## InGaZnO4 (amorphous, quench rate = 270 K/ps), Ga atom (bonded to 4 O; 3.66 Å from the defect) at an O vacancy holding one H (charge +1; as H on metal; the missing O was bonded to 2 In, 1 Ga and 1 Zn; nearest metals Ga at 1.8 Å, Zn at 2.2 Å, In at 2.6 Å, In at 2.8 Å and Ga at 3.3 Å)
HSE06 on r²SCAN geometries results
remark: such values missed their lab check; a learned potential made the glass; the sign means little, as η is near 1
quadrupole coupling C_Q of ⁷¹Ga: -13.6 MHz